First-principles data

Calculations on Mo2Sn3Sb (Fmm2) with PBEsol (remark: without LO-TO splitting) yield a highest-frequency Γ mode without LO–TO splitting of 224 1/cm.

With PET-OMAD-S (machine-learned potential), we obtain for MgNZr3 (No. 47) (uniaxially strained by -3.6% along [100]) (remark: without LO-TO splitting) a highest-frequency Γ mode without LO–TO splitting of 607 1/cm.